First-principles data

HSE06 gives TcBr3 in Pmmn a computed Eg (direct) of 1.53 eV.
HSE06 predicts that Cl6 Fr1 Mo1 in C2/c, No. 15 has a computed Eg (direct) of 1.28 eV.